Crystal & Symmetry & System & Theory & Result \\
\hline
PtLa6Se3S2 & P-1 & neutral lanthanum vacancy (next to 2 Pt, 1 S and 3 Se), periodic cell with 36 atoms & HSE06 & density of states within about 0.4 eV of the Fermi energy 0.459 states/eV per atom \\
β-gallium sesquioxide & C2/m & nickel-for-gallium substitution (4-fold site), 1/12 substitution & PBEsol+DMFT & maximum long-time d-shell magnetic moment in the paramagnetic phase 2.687 μ_B; maximum equal-time d-shell moment 2.735 μ_B \\
(100) In5PAs4 surface & Imm2 & film thickness 4.3 Å & HSE06 & γ_surf 0.45 J/m² \\
FeAl3Si2 & Pbcn & Os substituting for Fe, 1 in 4 & HSE06 & density of states within about 0.4 eV of the Fermi energy 0.207 states/eV per atom \\
Zn2LaAs2 & - & thin (10-11)-oriented layer, slab thickness of about 10 Å, indexed in the ordered cell, Zn atoms nearest the surface replaced with Ga & WC & vacuum work function 3.54 eV \\
Ru2PbO6 & P-31m & neutral oxygen vacancy, periodic cell with 27 atoms & r²SCAN & computed gap between the highest occupied and lowest unoccupied levels 0.000 eV \\
(100) Ni5Pd2Co2 surface & C2/m & film thickness 20.5 Å & r²SCAN & density of states within about 0.2 eV of the Fermi energy 0.919 states/eV per atom; spin polarization near E_F -68.79 %; maximum spin magnetic moment on a single atom 2.208 μ_B \\
(001) Al3Ga2Zr surface & C2/c & film thickness 11.7 Å & r²SCAN+SOC & density of states within about 0.2 eV of the Fermi energy 0.308 states/eV per atom \\